Calculated properties

When the exit-channel complex of the protolysis TaH3I2(g) + H2(g) → TaH4I(g) + HI(g) (spin-zero state) is calculated with r2SCAN-D4//ωB97X-D3(BJ) (remark: not checked against measurements), the enthalpy at 298 K relative to the separated reactants is 136.6 kJ/mol.